r2SCAN+U predicts that CaFeScO$_{4}$ (calcium iron scandium oxide) (P4$_{1}$22) has a magnetization M of 0.00 μB/atom.

r²SCAN predicts that Zn$_{3}$Ti$_{2}$N$_{4}$ (zinc titanium nitride) (R3m) has a magnetization M of 0.00 μB/atom.

r2SCAN+U gives CoRh$_{3}$O$_{6}$ (cobalt rhodium oxide) (Pnma) a magnetization M of 0.20 μB/atom.

r²SCAN gives TaMnSi$_{2}$ (tantalum manganese silicide) (Cmcm) a magnetization M of 0.00 μB/atom.

r²SCAN gives Re$_{2}$Tc$_{5}$Os$_{2}$Ge (rhenium technetium osmium germanide) (Amm2) a magnetization M of 0.00 μB/atom.

r²SCAN predicts that CaLaMnC$_{2}$ (calcium lanthanum manganese carbide) (Pnma) (remark: the magnetic order is undecided) has a magnetization M of 0.00 μB/atom.

r2SCAN+U gives Ti$_{2}$RuO$_{6}$ (titanium ruthenium oxide) (P4$_{2}$/mnm) a magnetization M of 0.00 μB/atom.

r2SCAN+rVV10 gives orthorhombic SnSe (Pnma) a magnetization M of 0.00 μB/atom.

r2SCAN+U gives CaSmNiFeO$_{6}$ (P$\bar{1}$) (remark: 4f moments left out) a magnetization M of 0.50 μB/atom.

r²SCAN gives BaSr$_{2}$Mn$_{4}$Hg$_{2}$As$_{4}$ (I4/mmm) a magnetization M of 0.00 μB/atom.

r2SCAN+U gives Sr$_{2}$LaCoO$_{5}$ (strontium lanthanum cobalt oxide) (Fmmm) a magnetization M of 0.00 μB/atom.

r2SCAN+rVV10 gives Mn3CoSb5 (P63/mmc) a magnetization M of 0.07 μB/atom.

r2SCAN+rVV10 predicts that In$_{2}$VAsSe$_{6}$ (Pm) (remark: the magnetic order is undecided) has a magnetization M of 0.19 μB/atom.

r2SCAN+rVV10 predicts that Nb2VSe8S (P21/m) has a magnetization M of 0.00 μB/atom.

r²SCAN predicts that AlGe3MoN5 (P63mc) has a magnetization M of 0.00 μB/atom.

r2SCAN+U+rVV10 gives Bi$_{3}$NiO$_{6}$ (bismuth nickel oxide) (P1) (remark: the magnetic order is undecided) a magnetization M of 0.07 μB/atom.